First-principles data

At the DFT-r2SCAN level, a ScPd contact to F-terminated diamond(100) shows an interface energy of -2.31 J m-2.

According to r2SCAN+rVV10, scandium trialuminide (111) (Pm$\bar{3}$m) grown on tantalum hemicarbide (01$\bar{1}$1) (P$\bar{3}$m1) has an interfacial work of separation of 3.16 J m-2, a shortest film–substrate distance of 2.13 Å and an interfacial contact potential of -0.22 eV.